DFT results

single rhodium adatom on suspended monolayer InSe without defects, adsorption minimum, periodically repeated 64-atom sheet by HSE06+rVV10 on r2SCAN+rVV10 geometries -> ε_HOMO relative to E_vac on the atom's side -6.19 eV, absolute LUMO level on the vacuum scale, atom side -4.32 eV
Rh single atom + V_S(top) + V_S(bottom), nearest pair, in free-standing 1T-SnS2 monolayer, adsorption minimum, periodically repeated 46-atom sheet by r2SCAN+rVV10 -> ε_HOMO relative to E_vac on the atom's side -5.90 eV, absolute LUMO level on the vacuum scale, atom side -5.38 eV
free-standing h-BN monolayer with one hexagonal ring removed and its 6 rim atoms each terminated with one H, plus one Pd adatom, adsorption minimum, periodically repeated 72-atom sheet by r2SCAN+rVV10 -> ε_HOMO relative to E_vac on the atom's side -4.68 eV, absolute LUMO level on the vacuum scale, atom side -1.90 eV
one Nb atom on free-standing monolayer h-BN with a single B vacancy, where it lands, in a periodic sheet of 71 atoms by r2SCAN+rVV10 -> ε_HOMO relative to E_vac on the atom's side -3.64 eV, absolute LUMO level on the vacuum scale, atom side -2.88 eV
one Co atom on unsupported monolayer h-BN with one missing N atom, adsorption from the upper side, 71 sheet atoms per supercell by HSE06+rVV10 on r2SCAN+rVV10 geometries -> ε_HOMO relative to E_vac on the atom's side -5.50 eV, absolute LUMO level on the vacuum scale, atom side -2.12 eV
one K atom on free-standing monolayer 1H-WS2 with two neighbouring S vacancies in the upper face, where it lands from above, in a periodic sheet of 79 atoms by HSE06+rVV10 on r2SCAN+rVV10 geometries -> ε_HOMO relative to E_vac on the atom's side -4.50 eV, absolute LUMO level on the vacuum scale, atom side -3.72 eV
1H-WS2 monolayer, free-standing, with two side-by-side S vacancies in the upper S plane and one W atom, adsorption from the upper side, 79 sheet atoms per supercell by HSE06+rVV10 on r2SCAN+rVV10 geometries -> ε_HOMO relative to E_vac on the atom's side -5.33 eV, absolute LUMO level on the vacuum scale, atom side -4.16 eV
single Pt adatom on free-standing pristine monolayer h-BN under 4% biaxial tensile strain, adsorption minimum, periodically repeated 72-atom sheet by r2SCAN+rVV10 -> ε_HOMO relative to E_vac on the atom's side -5.58 eV, absolute LUMO level on the vacuum scale, atom side -3.34 eV
one Ru atom on unsupported monolayer h-BN with one missing B atom, adsorption minimum, periodically repeated 71-atom sheet by HSE06+rVV10 on r2SCAN+rVV10 geometries -> ε_HOMO relative to E_vac on the atom's side -5.24 eV, absolute LUMO level on the vacuum scale, atom side -3.02 eV
one Cs atom on suspended single-layer 1H-MoS2 with two vertically aligned S vacancies, one per face, adsorption minimum, periodically repeated 79-atom sheet by HSE06+rVV10 on r2SCAN+rVV10 geometries -> ε_HOMO relative to E_vac on the atom's side -4.79 eV, absolute LUMO level on the vacuum scale, atom side -3.59 eV
one Cr atom on a free-standing 1H-WSe2 sheet with an isolated W vacancy, adsorption from the upper side, 80 sheet atoms per supercell by HSE06+rVV10 on r2SCAN+rVV10 geometries -> ε_HOMO relative to E_vac on the atom's side -5.51 eV, absolute LUMO level on the vacuum scale, atom side -4.14 eV
one Au atom on substrate-free monolayer 1H-MoSe2 with an isolated O_Se point defect in the top Se sublayer, adsorption from the upper side, 81 sheet atoms per supercell by r2SCAN+rVV10 -> ε_HOMO relative to E_vac on the atom's side -5.17 eV, absolute LUMO level on the vacuum scale, atom side -4.59 eV